DFT results

compound; symmetry; system; theory; remark; result
TaWB₂; Pm; -; r²SCAN; -; "D(E) averaged from about 0.4 eV below to about 0.4 eV above E_F 0.317 states/eV per atom; energy of mixing ΔE_mix (reference states: WB and TaB, both in space group Cmcm) -16.90 meV/atom"
PdNi₂B; Cmcm; Ga-for-B substitution, 1 in 6; vdW-DF-cx; -; D(E) averaged from about 0.4 eV below to about 0.4 eV above E_F 0.781 states/eV per atom
LaRh₂P₂; I4/mmm; -; HISS; -; D(E) averaged from about 0.4 eV below to about 0.4 eV above E_F 0.274 states/eV per atom
1T-titanium diselenide; P3̄m1; Au-for-Ti substitution, 1 in 9; HSE12s; -; D(E) averaged from about 0.4 eV below to about 0.4 eV above E_F 0.209 states/eV per atom
Sr₈In₂P; P1̄; -; r2SCAN+rVV10+SOC; -; D(E) averaged from about 0.4 eV below to about 0.4 eV above E_F 0.779 states/eV per atom
D024 TiPd3; P63/mmc; -; AM05; doubtful: the average over energy may be far from the value at the Fermi level itself, and can even change the other way; D(E) averaged from about 0.4 eV below to about 0.4 eV above E_F 0.481 states/eV per atom
β-MoB2; R-3m; N substituting for B (site 2 of 2), 1 in 16; HSE; -; D(E) averaged from about 0.4 eV below to about 0.4 eV above E_F 0.281 states/eV per atom
fluorite-type purple plague; -; Mg-for-Al substitution, 12.5% Mg; MS-B86bl; doubtful; D(E) averaged from about 0.4 eV below to about 0.4 eV above E_F 0.368 states/eV per atom
NbMo₁₅; Pm3̄m; neutral antisite Nb on the Mo sublattice (site 1 of 4), 32-atom cell; HSE; -; D(E) averaged from about 0.4 eV below to about 0.4 eV above E_F 0.419 states/eV per atom
La₂RuNi₃Si₄; P4̄m2; neutral antisite Si on the Ni sublattice (4-fold site), 30-atom cell; BEEF-vdW; -; D(E) averaged from about 0.4 eV below to about 0.4 eV above E_F 0.536 states/eV per atom
CsCl-type MnPd; -; Fe-for-Mn substitution, 1 in 16; GGA-PBEsol; -; "D(E) averaged from about 0.4 eV below to about 0.4 eV above E_F 0.711 states/eV per atom; spin polarization ratio near the Fermi energy 8.09 %; largest atomic spin magnetic moment 3.866 μ_B"
TaNb₂Al₉; C2/m; -; TASK; -; D(E) averaged from about 0.4 eV below to about 0.4 eV above E_F 0.143 states/eV per atom
TaIrCuNi₃; R3m; -; LDA; -; D(E) averaged from about 0.4 eV below to about 0.4 eV above E_F 0.949 states/eV per atom
SnGe₂; I4₁/amd; As-for-Sn substitution, 1 in 10; r2SCAN+rVV10; -; D(E) averaged from about 0.4 eV below to about 0.4 eV above E_F 0.153 states/eV per atom
La₆SnP₂Se₃; P1̄; Te-for-Se substitution (site 1 of 2), 1 in 9; r2SCAN+SOC; -; D(E) averaged from about 0.4 eV below to about 0.4 eV above E_F 0.358 states/eV per atom
marcasite-type ruthenium dinitride; -; C-for-N substitution, 25% C; MS2; -; D(E) averaged from about 0.4 eV below to about 0.4 eV above E_F 0.377 states/eV per atom
Mg12RhIn3; P4/mmm; -; mTASK; -; D(E) averaged from about 0.4 eV below to about 0.4 eV above E_F 0.316 states/eV per atom
Y₂ScAs₂; P4/mbm; -; LDA; -; D(E) averaged from about 0.4 eV below to about 0.4 eV above E_F 0.774 states/eV per atom
Fe₂PtNi₂; P4mm; Al-for-Ni substitution (site 1 of 4), 12.5% Al; TASK; -; "D(E) averaged from about 0.4 eV below to about 0.4 eV above E_F 0.755 states/eV per atom; spin polarization ratio near the Fermi energy -54.61 %; net μ_spin per cell 29.37 μ_B; largest atomic spin magnetic moment 3.144 μ_B"
Nb₄Mo₅; P3̄m1; W-for-Nb substitution (next to 8 Mo and 6 Nb), 1 in 16; HSE; -; D(E) averaged from about 0.4 eV below to about 0.4 eV above E_F 0.445 states/eV per atom
Pd (palladium); -; Re substitutional, 12.5% Re; WC; -; "D(E) averaged from about 0.4 eV below to about 0.4 eV above E_F 1.334 states/eV per atom; largest atomic spin magnetic moment 0.001 μ_B"
Co₃NiB₄; Cm; -; mBEEF; -; D(E) averaged from about 0.4 eV below to about 0.4 eV above E_F 0.397 states/eV per atom
AgCu9; Pmmm; -; GGA-PBEsol; -; D(E) averaged from about 0.4 eV below to about 0.4 eV above E_F 0.295 states/eV per atom
Si₄GeSn₃; R3; neutral antisite Sn on the Ge sublattice, 32-atom cell; SCAN; -; D(E) averaged from about 0.4 eV below to about 0.4 eV above E_F 0.241 states/eV per atom
NbW₃CN₃; P6̄m2; Sb-for-W substitution, 1 in 9; AM05; -; D(E) averaged from about 0.4 eV below to about 0.4 eV above E_F 0.350 states/eV per atom
V; Pm-3n; -; r²SCAN; -; D(E) averaged from about 0.4 eV below to about 0.4 eV above E_F 1.276 states/eV per atom
Zr₆RuSn₂; P6̄2m; neutral vacant Sn site, 27-atom cell; r²SCAN; -; D(E) averaged from about 0.4 eV below to about 0.4 eV above E_F 0.992 states/eV per atom
TiSbSe₄; -; neutral vacant Se site (next to 1 Sb and 2 Ti) in a sheet, 36-atom cell; GGA-PBEsol; -; D(E) averaged from about 0.4 eV below to about 0.4 eV above E_F 0.323 states/eV per atom
Sc2ZrO; Cmmm; neutral O vacancy, 36-atom cell; r²SCAN; -; D(E) averaged from about 0.4 eV below to about 0.4 eV above E_F 0.864 states/eV per atom
Ba2AgB2O6; C2/m; C substituting for B, 1 in 6; HSE; -; D(E) averaged from about 0.4 eV below to about 0.4 eV above E_F 0.006 states/eV per atom
NiPdGe; P-62m; -; r²SCAN; -; "D(E) averaged from about 0.4 eV below to about 0.4 eV above E_F 0.410 states/eV per atom; energy of mixing ΔE_mix (reference states: Pd₂Ge and Ni₂Ge, both in space group P6̄2m) 109.1 meV/atom"
TiCu₂; Fd3̄m; -; LDA; -; "D(E) averaged from about 0.4 eV below to about 0.4 eV above E_F 1.205 states/eV per atom; spin polarization ratio near the Fermi energy 32.63 %; largest atomic spin magnetic moment 1.204 μ_B"